First-principles data

r2SCAN run on RhSn4(001) in I4_1/acd, No. 142 finished: surface energy γ = 0.57 J/m2
r2SCAN run on Ti6Ru7Be in R-3, (21-34) surface finished: surface energy γ = 2.92 J/m2
r2SCAN run on CoGa6Na(001) in P4/mmm, No. 123, another cut, no spin finished: surface energy γ = 0.87 J/m2
r²SCAN+U run on clinopyroxene CaGe2NiO6(110) finished: surface energy γ = 0.93 J/m2